Formula & Method & Remark & Intra-adsorbate Ta–N bond length [Å] \\
\hline
Ta(CH3)(NH3)Cl2 on N-terminated ε-TaN(10-11) & rev-vdW-DF2 & some starts fell apart, so it may be short-lived & 2.31 \\